First-principles data

Compound; Space group; Theory; Interband ε2 (3 eV); Interband ε2 (5 eV)
orthorhombic Mn₄Cr₃V; #47; r²SCAN; 15; 11